Computed values

amorphous HfO₂ film surface with an areal OH density of 6.7/nm², reaction [C4H9O3P]H* + HfCl4 → [C4H9O3P]HfCl3* + HCl at a full inhibitor layer of butylphosphonic acid (bound by BuPO3H2 + OH* → PC4H10O3* + H2O; 3.3 per nm²), less one molecule per cell,, simulation cell cross-section 1.19 nm² / r2SCAN+rVV10 (remark: one patch of a glass that a learned potential made; the reference layer relaxed to a lower form) / dTS(H–Cl), reacting atoms: 1.41 angstrom / dTS(Hf–O), reacting atoms: 2.19 angstrom / dTS(O–H), reacting atoms: 1.43 angstrom / dTS(Hf–Cl), reacting atoms: 2.85 angstrom
dehydrated a-SiO₂ (strained, exposed Si sites, 1.4 free OH nm⁻²), F atom (in CF2; bonded to C; one of 2 alike) of reacted CF2 (inserted into a surface Si-O bond), surface coverage 0.69 nm⁻² / r2SCAN+rVV10 (remark: one small patch, and a learned potential made the glass; the surface is metastable, as it has a lower form; other products may be lower) / d(F–C): 1.36 angstrom / Δz above the uppermost heavy atom of the adsorbate-free surface: 0.3 angstrom
polar orthorhombic (Pca21) HfO2 with Sr on 3.12% of the cation sites and compensating vacancies on 1.56% of the O sites, stress-free, one quasi-random Hf31SrO63 cell, uniform polarization reversal with oxygen crossing the cation planes, through Pbcm / HSE06 on r2SCAN+rVV10 geometries (remark: not checked against measurements) / ΔEsw (switching barrier): 190.7 meV per formula unit
Hf₀.₅Zr₀.₅O₂ (polar orthorhombic, No. 29) doped with Sc and Ta on 12.5% and 12.5% of the cation sites respectively, stress-free cell, one SQS of composition Hf₁₂Zr₁₂Sc₄Ta₄O₆₄, uniform +P to -P reversal, polar ↔ spacer layers / r2SCAN+rVV10 (remark: not checked against measurements) / energy offset of the reversed-polarization state from the starting state, without dopant migration: 1.2 meV per formula unit / half the switched polarization along c: 54.3 μC/cm²
SiI₃OC(CH₃)(CHC(CH₃)(O))* → SiI₂OC(CH₃)(CHC(CH₃)(O))* + I* on Co/Si-terminated CoSi(100) / optB88-vdW//rev-vdW-DF2 (remark: not checked against measurements; a lower, chelated state may have been missed; an adsorbate has partly split) / ΔE_rxn (species adsorbed separately): -1.55 eV
bare RuAl(110), surface Al atom (bonded to 6 Ru and 3 Al, and to S of the adsorbate; level with the adsorbate-free surface's top heavy atom) beside reacted COS (split into CO (on Ru) and S (on Al and Ru)), coverage 1.00 per nm² / RPBE ΔSCF on r2SCAN+rVV10 geometries (remark: its lab check passed, but had no case like this; other products may be lower) / Al 2p3/2 core-level shift with respect to the substrate line: 0.67 eV
unmodified copper (100), ordered monolayer of the carboxylic acid C11H5F17O2 (R-COOH → RCOO* + ½ H2, R = 1H,1H,2H,2H-perfluorodecyl) / optB88-vdW on rev-vdW-DF2 geometries (remark: this kind of calculation missed its lab check) / SAM packing density with the lowest energy per adsorbate (2.25 vs 2.63 vs 3.16): 2.63 molecules/nm²
a-InGaZnO (In:Ga:Zn = 2:1:1), Ga atom (bonded to 4 O at 1.79 to 1.90 Å), pristine structure from quench run 5 / HSE06 on r2SCAN geometries (remark: such values missed their lab check; a learned potential made the glass) / gallium-71 quadrupolar coupling C_Q: 17.2 MHz
MoCl₄(ads) → MoCl₃(ads) + Cl(ads) on the Mo(110) surface / harmonic transition-state theory on r2SCAN+rVV10//rev-vdW-DF2 (remark: the same calculation in rev-vdW-DF2 missed its lab check on barriers; the barrier may be too low, as DFT didn't follow the whole path; it probably has a faster way to split) / log10 of the forward rate constant in s⁻¹ at 200 °C: 10.2 / log10 of the forward rate constant in s⁻¹ at 300 °C: 10.8 / log10 of the forward rate constant in s⁻¹ at 400 °C: 11.1 / log10 of the backward rate constant in site⁻¹ s⁻¹ at 300 °C and unit coverages: 13.1 / log10 of the reaction probability per gas-surface collision at 300 °C: 0.0
interstitial hydrogen at the commensurate interface between Al₃Sc(111) and the titanium-terminated TiN(111) surface, one solute per 0.87 nm² of interface, lattice-matched at 1:4 surface cells with a 0° twist, mismatch strain of -3.4% and -3.4% taken up by TiN / RPBE (remark: the same calculation in r2SCAN missed its lab check; an idealized interface, with no sites tried inside the TiN; the conductor would break within itself first) / change in ideal work of separation per segregant atom, Rice-Wang thermodynamic model, segregant on the TiN fracture surface (negative if embrittling): -0.66 eV
one-layer-thick 2D WS₂, recoil ejection of S from the surface, kick 25° from the outward normal at a random open azimuth to the S atom, which has 3 S-W bonds to the surface and is outermost, 1.39 nm² cell at 0 K / r2SCAN+rVV10 on r2SCAN geometries (remark: not checked against measurements) / energy cost of removing a neutral sulfur atom with all atomic positions fixed: 6.49 eV
bare Mo(110) versus amorphous SiO2 with 4.1 Si-CH3 per nm², initial uptake of MoOCl4 with no inhibitor, precursor at 10 Pa / transition-state theory on optB88-vdW//r2SCAN+rVV10 (no better than guessing on published processes) (remark: r2SCAN+rVV10 missed its lab check on sticking probabilities; first steps on ideal surfaces, not a film's selectivity; one patch of a glass that a learned potential made; the limits are for a further step that takes 1 s or no time; the slab may have a lower form; this approach missed its lab check on selectivity; uptake on Mo(110) may be too high) / lower limit of log10 of the uptake rate on Mo(110) over that on methylated SiO2 (250 °C): 11.1 / lower limit of log10 of the uptake rate on Mo(110) over that on methylated SiO2 (400 °C): 9.5 / lower limit of log10 of the uptake rate on Mo(110) over that on methylated SiO2 (550 °C): 8.4 / upper limit of log10 of the uptake rate on Mo(110) over that on methylated SiO2 (250 °C): 16.3 / upper limit of log10 of the uptake rate on Mo(110) over that on methylated SiO2 (400 °C): 13.6 / upper limit of log10 of the uptake rate on Mo(110) over that on methylated SiO2 (550 °C): 13.4
wurtzite Al₀.₆₇Sc₀.₃₃N with 4.17% Zn on the cation sublattice and 4.17% O on the anion sublattice, stress-free, Al₃₀Sc₁₆Zn₂N₄₆O₂ SQS supercell, one configuration / r2SCAN+rVV10 / effective coordination number of N: 3.8 / average first-shell bond length of N: 1.946 angstrom / effective coordination number of O: 3.9 / average first-shell bond length of O: 2.033 angstrom
monoclinic (P21/c) ZrO₂ where Nb occupies 3.12% of the cation sites and N occupies 1.56% of the anion sites, stress-free, Zr₃₁NbO₆₃N SQS supercell, one configuration / r2SCAN+rVV10 (remark: not checked against measurements) / ⟨ε∞⟩: 5.00
C (Fd3̄m), substitutional B, [defect] = 1×10²⁰ cm⁻³, q = -1, ignoring scattering from mobile carriers / r2SCAN + T-matrix and Boltzmann transport (remark: this method missed its lab check on dopants that give free carriers) / average inverse relaxation time for phonon-defect scattering at 4 THz (mass term only): 0.00042 ns⁻¹ / average inverse relaxation time for phonon-defect scattering at 6 THz (mass term only): 0.0022 ns⁻¹ / average inverse relaxation time for phonon-defect scattering at 8 THz (mass term only): 0.0074 ns⁻¹ / average inverse relaxation time for phonon-defect scattering at 12 THz (mass term only): 0.044 ns⁻¹ / average inverse relaxation time for phonon-defect scattering at 16 THz (mass term only): 0.22 ns⁻¹ / average inverse relaxation time for phonon-defect scattering at 24 THz (mass term only): 0.98 ns⁻¹
amorphous Al₂O₃ film surface with an areal OH density of 7.2/nm², reaction C3H9Si* + H2 → C3H10Si + H* at a full inhibitor layer of (diethylamino)trimethylsilane (bound by SiMe3(NEt2) + H* → SiC3H9* + C4H11N; 2.7 per nm²), 10 Pa gas pressure, 1.11 nm² cell / transition-state theory on r2SCAN+rVV10 (remark: this method missed its lab check on layers' densities and losses; one patch of a glass that a learned potential made; the slab has a lower form; with estimated vibrations) / log10 of the prefactor of the reaction from the adsorbed state in s⁻¹ at 250 °C: 10.2 / log10 of the rate constant from the adsorbed state in s⁻¹ at 250 °C: -11.4